First-principles data

1. rhombohedral lanthanum ruthenium aluminum oxide (La2RuAlO6) in R-3, #148: DFT (PBEsol) energy of formation -2.77 eV per atom
2. rhombohedral Ga7P2AsSb4 in R3m, #160: r2SCAN meta-GGA energy of formation -0.28 eV per atom
3. cubic Mg-Au-Cd-Ga compound Mg4Au4Cd3Ga in P-43m, #215: r²SCAN+rVV10 (remark: doubtful: it includes the strain energy of another functional's geometry) energy of formation -0.33 eV per atom
4. tetragonal YNbO4 in I41/a: SCAN (remark: doubtful: it includes the strain energy of another functional's geometry) energy of formation -3.43 eV per atom